Formula & Case & Functional & Remark & Electric quadrupole coupling constant C_Q of the O-17 nucleus [MHz] \\
\hline
amorphous InGaZnO$_{4}$ generated with a cooling rate of 270 K/ps & O atom (bonded to 2 In and 2 Zn; 3.20 Å from the defect) at an O vacancy (charge +2; the missing O was bonded to 1 In and 2 Ga; nearest metals Ga at 2.1 Å, In at 2.2 Å, Ga at 2.4 Å, Zn at 3.0 Å and Ga at 3.0 Å) & LAK on r2SCAN geometries & such values missed their lab check; a learned potential made the glass; includes a lasting rearrangement of the glass & 1.48 \\